Experiment gives AsGa (cubic, F-43m) a bulk modulus of 75 GPa. At the DFT (r2SCAN) level, wurtzite AsGa shows a bulk modulus K of 74 GPa. At the DFT (r2SCAN) level, TaVN2 in P-6 (+1.5% uniaxial strain along [1-100]) shows a unit cell dimension a of 5.118 Å, a unit-cell parameter c of 5.554 Å, a mass density of 10.38 g/cm³, a mean nearest-neighbour (NN) spacing of 2.039 Å, a shortest center-to-vertex distance in the Ta coordination polyhedron of 2.011 Å and a longest center-to-vertex distance in the Ta coordination polyhedron of 2.128 Å. As measured, O2Ti (I41/amd) has an electron mass of 1 m_e (anatase, approximate). According to vdW-DF2, anatase O2Ti in I41/amd has an effective mass of electrons of 0.62 m₀. Experimentally, InN (P63mc) has a Debye temperature of 660 K (calorimetric, fit over narrow temperature range, heat capacity Debye fit). At the DFT (PBEsol) level, B1 InN shows a polycrystalline P-wave velocity of 6.141 km s⁻¹, a polycrystalline transverse sound velocity of 3.516 km s⁻¹ and a Debye characteristic temperature from elastic data of 501.2 K. In the lab, CSi (4H, P63mc) shows a density of 3.2 g/cm³. At the DFT (PBEsol) level, CSi in P63/mmc shows a mass density of 3.984 g/cm³, a mean nearest-neighbour (NN) spacing of 2.029 Å, a unit cell dimension a of 2.854 Å, a unit-cell parameter c of 4.737 Å and a minimum pair distance r_min around Si sites of 2.029 Å. According to rigid-ion Morse (force field), AlO4ScZn in R3m (ε_biax = +1.5% in the (0001) plane, all other strains zero) has an elastic strain energy of 6.497 meV per atom and a mean in-plane normal stress in the tension-positive convention of 6.256 GPa. According to WC, HfN in F-43m has a mean density of states in a window of roughly ±0.2 eV centred on E_F of 0.316 states/eV per atom. At the BLYP level, GeSiTaV in Pmm2 shows a formation energy per atom of 0.02 eV per atom. According to PBE+U, Mn6O13Sr2 in C2/m has a highest spin magnetic moment among all atomic sites of 3.520 Bohr magnetons. According to DFT (PBEsol), CoMgO2 in R-3m has a mean density of states in a window of roughly ±0.2 eV centred on E_F of 0.676 states/eV per atom, an average Fermi velocity of 1.278 10⁵ m/s, a spin polarization near E_F of -100 % and a highest spin magnetic moment among all atomic sites of 2.557 Bohr magnetons. According to LDA (VWN), L21 CoCu2Sn (under 8 GPa pressure) has a magnetic moment of 0.11 μB per atom. According to PBE+D3(BJ), HfSnS2Se2 in P3m1 (at 1 GPa) has a unit cell dimension a of 3.684 Å, a unit-cell parameter c of 11.77 Å, a mass density of 6.234 g/cm³, a mean nearest-neighbour (NN) spacing of 2.600 Å, a shortest center-to-vertex distance in the Sn coordination polyhedron of 2.590 Å and a longest center-to-vertex distance in the Sn coordination polyhedron of 2.680 Å.